Simulation summary

[r²SCAN] m-hafnium(IV) oxide, strontium incorporated on the hafnium sublattice, total magnetic moment 2 μB for q = +2 and 1 μB for q = +1, metastable configuration at q = +2 (remark: one charge would lose its carrier to a band; depends on the cell's size; the host itself traps this carrier about as well; this method missed its lab check): (2+/+) CTL above the VBM = -0.19 eV, (2+/+) CTL below the CBM = 4.77 eV
[rev-vdW-DF2] CO adlayer on Al-terminated Al3Ta(110), surface cell area 1.4 nm² (remark: at best metastable in rev-vdW-DF2): WF at 13.6 per nm² = 5.01 eV, average Bader charge per adsorbate at a coverage of 13.6 nm⁻² = -0.82 e
[r²SCAN] C40 VSi2(10-10)-V surface, clean and flat, as-cut spacing of 0.64 Å from the top layer to the (Si) layer below, primitive surface cell: Δd_12 = -38.9 %
[CCSD(T)//PBE0-D3(BJ)] gas-phase reaction Ag(OEt) → Ag(OH) + C2H4 (remark: not checked against measurements): ΔH_rxn at 298 K = 52.1 kJ mol⁻¹
[r2SCAN+rVV10] ZrO2 + 6.25 at.% Ti (cation basis), orthorhombic Pbca, antipolar, relaxed lattice parameters and positions (zero stress), one Zr30Ti2O64 SQS, no configurational averaging: volume per cation site = 33.28 Å3
[scalar-relativistic CCSD(T)] an isolated pair of neutral H and Cr atoms, lowest electronic state found, classical scattering by the repulsive part of the potential, by centre-of-mass energy (remark: not checked against measurements; less sure, as one determinant describes the pair poorly): momentum-transfer cross section at 1000 eV = 0.117 Å², momentum-transfer cross section at 3000 eV = 0.0322 Å²
[rev-vdW-DF2//r2SCAN+rVV10] clean molybdenum (110) surface, reaction [O]* + MoCl5 → Cl* + [O]MoCl4 at a full inhibitor layer of butanoic acid (bound by nPrCOOH → C4H7O* + O* + ½ H2; 3.9 per nm²), 1.54 nm² supercell (remark: not checked against measurements): E_TS relative to the separated reactants = -0.11 eV, E(adsorbed products) − E(separated reactants) = -1.20 eV, ΔE_r for non-interacting reactants going to non-interacting products = -0.02 eV
[transition-state theory on HSE06-D3(BJ)//r2SCAN+rVV10] amorphous Si3N4 with 4.3 NH2 and 4.3 NH per 100 Å² of surface, reaction N-H* + MoO2Cl2 → N-MoO2Cl* + HCl at a full inhibitor layer of butanoic acid (bound by nPrCOOH + NH2* → C4H7O2* + NH3; 4.3 per nm²), less one molecule per cell,, 1.16 nm² surface unit cell, gas-phase pressure of 10 Pa (remark: not checked against measurements; its edge-sharing tetrahedra may be unusually reactive; one patch of a glass that a learned potential made; the slab has a lower form; with estimated vibrations): Arrhenius activation energy at 400 °C, relative to the adsorbed state = 1.36 eV, log10 k_fwd (k_fwd in s⁻¹, adsorbed reactant) at 400 °C = 3.1, log10 of the rate constant of the reverse reaction in s⁻¹ at 400 °C = 10.5, log10 of the reaction probability per surface collision at 400 °C = -8.1